layered perovskite Sr2RuO4 (I4/mmm), -0.8% biaxial strain in the (001) plane
functional: revPBE
total magnetic moment per atom: 0.00 μB/atom